Simulation summary

Mg2Hf3ZrIn2 (space group Fmmm) by PET-OMat-S (machine-learned potential) → bulk elastic modulus 87 GPa
NaBa2O6I (space group Fm-3m) by DFT-LDA → bulk elastic modulus 99 GPa
RbNaMg2Bi2 (space group P4mm) by r²SCAN → bulk elastic modulus 17 GPa
Nb4Ru4CN3 (space group I4mm) by r²SCAN → bulk elastic modulus 298 GPa
CsRbH2Br2Cl2 (space group C2) by GGA-PBEsol → bulk elastic modulus 12 GPa
Zr4MnRh3 (space group P4/mmm) by MACE-MPA-0 (machine-learned potential) → bulk elastic modulus 139 GPa
La2Pd4P3 (space group I-4m2) by GGA-PBEsol → bulk elastic modulus 138 GPa
Sc2W2C3 (space group C2/m) by PET-OMAD-S (machine-learned potential) → bulk elastic modulus 168 GPa